Q: What does r²SCAN give for the 12 O atoms (those within 4 Å of the defect) at an O vacancy holding one H (charge -1; as H on metal; the missing O was bonded to 1 In and 3 Ga; nearest metals Ga at 1.8 Å, Ga at 2.2 Å, In at 2.2 Å, Ga at 2.4 Å and Ga at 3.0 Å) in amorphous multicomponent oxide with In, Ga and Zn cations in a mole ratio of 1:3:2 (remark: not checked against measurements; a learned potential made the glass; metals trap two of the electrons, and in HSE06 such forms are almost never as stable as charge +1; includes a lasting rearrangement of the glass; without the cell's charged background, about 0.2 eV higher per unit of positive charge)?
A: The mean O 1s ΔBE (initial state, same atoms, defective minus defect-free) is -0.12 eV.

Task: estimate the ωB97M-V//r²SCAN+rVV10 result for the reaction [C5H7O2]* + Mo(MeCp)(CO)2(NO) → [C5H7O2]Mo(MeCp)(CO)(NO)* + CO (Mo(MeCp)(CO)2(NO) = dicarbonyl(methylcyclopentadienyl)(nitrosyl)molybdenum) at a full inhibitor layer of acetylacetone (enol) (bound by Hacac + NH2* → C5H7O2* + NH3; 3.4 per nm²), less one molecule per cell, on amorphous Si₃N₄ with 4.3 NH₂ and 4.3 NH per 100 Å² of surface (lateral cell area: 1.16 nm²) (remark: not checked against measurements; an unconfirmed saddle; its edge-sharing tetrahedra may be unusually reactive; one patch of a glass that a learned potential made; the slab has a lower form).
Answer: apparent barrier (transition state vs. separated reactants) 1.06 eV and activation barrier relative to the adsorbed state 1.99 eV

Q: What does HSE06 give for the point defect Auᵢ in Si (charge 0, spin 1/2, about Td symmetry, nucleus: Au with 10 Si at 2.49 to 2.79 Å, part of the defect and with the most spin) (remark: this charge is never the stable one; probably depends on the cell's size)?
A: The net unpaired spin inside the atomic Voronoi polyhedron is 0.126 electrons, the atomic s spin population ρs (PAW sphere) is 0.115 electrons and the PAW-sphere p spin population of the atom is 0.002 electrons.

Q: What does ωB97M-V/SMD//B3LYP-D4 with no outer waters give for [Pb(C₃H₂O₄)(H₂O)₃] in water (distorted seesaw, singlet, ligand bound by 1 carboxyl O; ligand, in any protonation state: malonate)?
A: The HOMO level is -9.754 eV, the lowest unoccupied MO energy (orbital may be spatially diffuse) is 0.634 eV, the implicit-solvent free energy of solvation is -239.1 kJ/mol and the electric dipole moment is 19.67 D.

Task: estimate the B3LYP-D4/C-PCM with 12 explicit outer waters result for [Ge(H₃SiO₄)(OH)₄]- (solvent: water) (trigonal bipyramidal, singlet, ligand bound by 1 O, protonated at O ×3; ligand, in any protonation state: silicate).
Answer: ⟨r(Ge–O_lig)⟩ 1.888 angstrom, ⟨r(Ge–OOH)⟩ 1.842 angstrom, number of solute–H···OH₂ hydrogen bonds to the outer waters 4 and nHB accepted from outer-shell waters 7

Q: What does harmonic transition-state theory on optB88-vdW//rev-vdW-DF2 give for the reaction Ir(C2H4)2(Cp)* → Ir(C2H4)2* + (Cp)* on Ir(111) (remark: the same calculation in rev-vdW-DF2 missed its lab check on barriers; the path may rise further; only an estimate, as no saddle converged)?
A: The lg(k_fwd/s⁻¹) at 200 °C is 7.6, the lg(k_fwd/s⁻¹) at 300 °C is 8.7, the lg(k_fwd/s⁻¹) at 400 °C is 9.5, the 300 °C reverse rate constant per site at unit coverages, log10(k/s⁻¹) is -14.4 and the log₁₀ of the surface reaction probability per collision from the gas phase at 300 °C is -0.4.

Task: estimate the DD-r²SCAN result for the point defect O_N in c-BN (most stable configuration of each charge state) (remark: not checked against measurements).
Answer: defect relaxation volume in charge state +1 at EF = E_VBM 0.4 Å³, relaxation volume of the defect with charge +1, electron chemical potential at the CBM 1.0 Å³, formation energy shift per percent of tensile biaxial (001) strain, q = +1, at EF = EV -15 meV/% and formation energy strain slope, uniaxial tension ∥ [110], q = +1, EF − E_VBM = 0 -8 meV/%

Task: estimate the r²SCAN result for an O atom (bonded to 1 In, 1 Ga and 2 Zn; 3.94 Å from the defect) at an O vacancy holding one H (charge -1; as H on metal; the missing O was bonded to 4 In; nearest metals In at 1.9 Å, In at 2.0 Å, In at 2.3 Å, In at 2.3 Å and Ga at 3.5 Å) in amorphous multicomponent oxide with In, Ga and Zn cations in a mole ratio of 3:1:2 (remark: not checked against measurements; a learned potential made the glass; metals trap two of the electrons, and in HSE06 such forms are almost never as stable as charge +1; without the cell's charged background, about 0.2 eV higher per unit of positive charge; with the core hole its sign may differ).
Answer: O 1s XPS binding energy shift (initial-state approximation) referenced to the mean of all O sites in the defect-free film -0.11 eV and O 1s binding energy shift in the initial-state approximation, relative to the same atom without the defect 0.06 eV

Task: estimate the transition-state theory on rev-vdW-DF2//r²SCAN+rVV10 result for the reaction O-SiMe3* + WF6 → O-WF5* + SiMe3F (inhibitor's displacement; following O-H* + SiMe3(NMe2) → O-SiMe3* + HNMe2; the grafted Si is bonded to one O of the surface) on SiO₂(101) surface (α-cristobalite) bearing 4.9 OH/nm² as single silanols (1.63 nm² slab cell) (remark: not checked against measurements; a higher saddle may lie on the way).
Answer: log10 of the surface reaction rate constant in s⁻¹, starting from the adsorbed state, at 300 °C -7.7 and log10 of the surface reaction rate constant in s⁻¹, starting from the adsorbed state, at 400 °C -5.2

Q: What does harmonic transition-state theory on rev-vdW-DF2 give for CH₃NH₂_ad → CH₃_ad + NH₂_ad on ZrSi₂(021) (Si-term., c < a < b) (remark: this method missed its lab check on barriers)?
A: The lg(k_fwd/s⁻¹) at 200 °C is 0.1, the lg(k_fwd/s⁻¹) at 300 °C is 2.6, the lg(k_fwd/s⁻¹) at 400 °C is 4.4, the 300 °C reverse rate constant per site at unit coverages, log10(k/s⁻¹) is -13.9 and the log₁₀ of the surface reaction probability per collision from the gas phase at 300 °C is -5.4.

Q: What does LAK on r²SCAN geometries give for an O atom (bonded to 2 In and 1 Ga; 3.19 Å from the defect) at an O vacancy (charge 0; the missing O was bonded to 2 In and 1 Ga; nearest metals In at 1.7 Å, In at 2.1 Å, Ga at 2.4 Å, Ga at 3.1 Å and Ga at 3.4 Å) in amorphous InGaZnO4 (cooled at 270 K/ps) (remark: such values missed their lab check; a learned potential made the glass; the structure isn't a minimum in HSE06)?
A: The ¹⁷O QCC (C_Q) is 5.68 MHz.

Task: estimate the CCSD(T)//PBE0-D3(BJ) result for the gas-phase reaction SiF2I2 → SiF2I + I.
Answer: ΔrH(298 K) 308.7 kJ/mol

Q: What does PBEsol give for P42/nmc-phase ZrO₂ whose cation sites are 18.8% Cr and whose O sites are 4.69% vacant, the vacancies compensating the dopant (σ = 0, single SQS configuration, Zr₂₆Cr₆O₆₁) (remark: the same calculation in r2SCAN+rVV10 missed its lab check; the tetragonal cell is distorted, and is tetragonal only on average)?
A: The mean static k value at fixed strain is 30.1, the minimum principal static dielectric constant (clamped, constant strain) is 25.3, the middle principal static relative permittivity at fixed strain is 27.3 and the maximum principal static dielectric constant, strain-clamped is 37.6.

Task: estimate the transition-state theory with Eckart tunneling on ωB97M-V//ωB97X-D3(BJ) result for the gas-phase ligand exchange SiCl4 + AlI3 → SiCl3I + AlClI2 (remark: not checked against measurements).
Answer: log10 of the per-collision reaction probability at 100 °C in the high-pressure limit -16.0, log10 of the per-collision reaction probability at 200 °C in the high-pressure limit -13.8, log10 of the per-collision reaction probability at 300 °C in the high-pressure limit -12.4 and log10 of the per-collision reaction probability at 400 °C in the high-pressure limit -11.4

Task: estimate the HSE06 result for Si substituting for C close to the interface of SiO₂ with the polar 4H-SiC surfaces (3.8 Å into the 4H-SiC from interface 1, the Si face, (0001), of 4H-SiC against SiO2, at a site bonded to 4 Si, Fermi level at the VBM of 4H-SiC, against Si and graphite) (remark: one site in one model; not checked against measurements).
Answer: ΔEf, charge state +2 3.54 eV, ΔEf, charge state +1 3.26 eV and ΔEf, charge state 0 3.50 eV

Q: What does ωB97M-V//ωB97X-D3(BJ) give for gaseous Ni(CO)4 (name: tetracarbonylnickel) (remark: the ion is at best metastable)?
A: The C 2p contribution to the orbital occupied by the extra electron at the optimized anion geometry is 60 %, the O 2p contribution to the orbital occupied by the extra electron at the optimized anion geometry is 27 %, the fraction of the relaxed anion's excess-electron orbital outside the occupied free-atom shells is 9 % and the excess-electron orbital RMS radius (optimised anion) is 2.4 angstrom.